First-principles data

PBEsol + Landauer transport run on O-doped Σ13 (510)[001] symmetric tilt grain boundary of bcc Mo, interstitial solute, N/A = 3.95 nm⁻² (remark: the same calculation in r2SCAN missed its lab check on pure metals' clean boundaries; the solute changed the boundary's structure; may not be converged) finished: solute-induced increase in specific grain boundary resistance = 0.408 fΩ m², RA product = 0.968 fΩ m², mean electron reflectance = 55.2 %, area-normalised Landauer conductance, G/A = 0.5699 ×10¹⁵ S/m²
LAK + Landauer transport run on Ta at the Σ3 (112)[1-10] symmetric tilt grain boundary in fcc Cu, substituting for Cu, 1.6 solute atoms per nm² (remark: the same calculation in r2SCAN missed its lab check on pure metals' clean boundaries; may not be converged) finished: solute-induced increase in specific grain boundary resistance = 0.414 fΩ m², RA product = 0.523 fΩ m², mean electron reflectance = 37.0 %, area-normalised Landauer conductance, G/A = 0.7080 ×10¹⁵ S/m²
r2SCAN + Landauer transport run on interstitial carbon impurity at the 31° asymmetrical (-5 -3 4)/(-3 2 1) boundary in CuAl₂ (θ phase), MLFF-screened site, rank 1 out of 95 counting from the most stable, areal solute concentration 0.91 atoms/nm² (remark: this method missed its lab check on pure metals' clean boundaries) finished: solute-induced increase in specific grain boundary resistance = 0.105 fΩ m², RA product = 1.10 fΩ m², mean reflection coefficient for electrons arriving from the (-5 -3 4) grain = 51.9 %, mean reflection coefficient for electrons arriving from the (-3 2 1) grain = 50.4 %, area-normalised Landauer conductance, G/A = 0.4629 ×10¹⁵ S/m²
r2SCAN + Landauer transport run on Si substituting for Al at the Σ7 (321)[-111] symmetric tilt grain boundary in CsCl-type RuAl, 3.0 solute atoms per nm² (remark: this method missed its lab check on pure metals' clean boundaries; may not be converged) finished: solute-induced increase in specific grain boundary resistance = -0.060 fΩ m², RA product = 1.05 fΩ m², mean electron reflectance = 59.1 %, area-normalised Landauer conductance, G/A = 0.5601 ×10¹⁵ S/m²
PBEsol + Landauer transport run on interstitial O at the asymmetric 52.2° grain boundary (3 -4 0)/(2 -11 10) (Σ75) in fcc Rh, site ranked 148 of 164 from the most stable by a learned potential, 0.92 solute atoms per nm² (remark: the same calculation in r2SCAN missed its lab check on pure metals' clean boundaries) finished: solute-induced increase in specific grain boundary resistance = 0.035 fΩ m², RA product = 0.459 fΩ m², mean reflection coefficient for electrons arriving from the (3 -4 0) grain = 51.8 %, mean reflection coefficient for electrons arriving from the (2 -11 10) grain = 51.2 %, area-normalised Landauer conductance, G/A = 1.122 ×10¹⁵ S/m²
r2SCAN + Landauer transport run on interstitial B solute at the (131) twin grain boundary in C54-type TiSi₂, 1.37 solute atoms per nm², with a the shortest axis and c the longest (remark: this method missed its lab check on pure metals' clean boundaries; may not be converged) finished: solute-induced increase in specific grain boundary resistance = 0.040 fΩ m², RA product = 1.98 fΩ m², mean electron reflectance = 55.3 %, area-normalised Landauer conductance, G/A = 0.2789 ×10¹⁵ S/m²
r2SCAN + Landauer transport run on interstitial-site O at the 70° asymmetric boundary joining (10 -6 -4 1) and (8 -6 -2 -9) grain surfaces in Ru (hcp), MLFF-screened site, rank 3 out of 137 counting from the most stable, areal solute concentration 0.99 atoms/nm² (remark: this method missed its lab check on pure metals' clean boundaries) finished: solute-induced increase in specific grain boundary resistance = 0.010 fΩ m², RA product = 0.770 fΩ m², mean reflection coefficient for electrons arriving from the (10 -6 -4 1) grain = 51.9 %, mean reflection coefficient for electrons arriving from the (8 -6 -2 -9) grain = 57.7 %, area-normalised Landauer conductance, G/A = 0.7126 ×10¹⁵ S/m²
PBEsol + Landauer transport run on Si at the Σ3 (111)[1-10] symmetric tilt grain boundary (coherent twin) in fcc Ir, substituting for Ir, 3.12 solute atoms per nm² (remark: the same calculation in r2SCAN missed its lab check on pure metals' clean boundaries; may not be converged) finished: solute-induced increase in specific grain boundary resistance = 0.292 fΩ m², RA product = 0.388 fΩ m², mean electron reflectance = 42.6 %, area-normalised Landauer conductance, G/A = 1.097 ×10¹⁵ S/m²
PBEsol + Landauer transport run on Σ3 (111)[1-10] symmetric tilt grain boundary of CsCl-structured NiAl with substitutional Cl on Ni sites, 1.76 at/nm² of solute (remark: the same calculation in r2SCAN missed its lab check on pure metals' clean boundaries; may not be converged) finished: solute-induced increase in specific grain boundary resistance = 0.39 fΩ m², RA product = 1.07 fΩ m², mean electron reflectance = 53.6 %, area-normalised Landauer conductance, G/A = 0.5018 ×10¹⁵ S/m²
PBEsol + Landauer transport run on Ti substituting for Si at the Σ11 (113)[1-10] symmetric tilt grain boundary in fluorite CoSi₂, 1.07 at/nm² of solute (remark: the same calculation in r2SCAN missed its lab check on pure metals' clean boundaries; may not be converged) finished: solute-induced increase in specific grain boundary resistance = 0.28 fΩ m², RA product = 2.15 fΩ m², mean electron reflectance = 63.6 %, area-normalised Landauer conductance, G/A = 0.2954 ×10¹⁵ S/m²
PBEsol+SOC + Landauer transport run on C at the Σ3 (111)[1-10] symmetric tilt grain boundary in bcc W, interstitial, 5.75 solute atoms per nm² (remark: the same calculation in r2SCAN missed its lab check on pure metals' clean boundaries; the functionals differ widely on the added resistance; may not be converged) finished: solute-induced increase in specific grain boundary resistance = 0.73 fΩ m², RA product = 2.17 fΩ m², mean electron reflectance = 63.2 %, area-normalised Landauer conductance, G/A = 0.2913 ×10¹⁵ S/m²
PBEsol + Landauer transport run on Mg-for-Ni substitution at the (110) twin boundary of MnP-structure NiSi, 2.94 at/nm² of solute (remark: the same calculation in r2SCAN missed its lab check on pure metals' clean boundaries; the solute changed the boundary's structure; may not be converged) finished: solute-induced increase in specific grain boundary resistance = 0.050 fΩ m², RA product = 1.19 fΩ m², mean electron reflectance = 42.4 %, area-normalised Landauer conductance, G/A = 0.3552 ×10¹⁵ S/m²